F-decorated O vacancy near the interface of amorphous SiO2 on amorphous InGaZnO4, 6.3 Å into the amorphous InGaZnO4 from interface 2
functional: DFT-HSE06
remark: one site in one model
net spin moment, q = +1: 0.00 μB
d(F–Zn), shortest bond of the F atom, q = +1: 2 angstrom
net atomic charge on the F atom from IAO population analysis, charge state +1: -0.65 e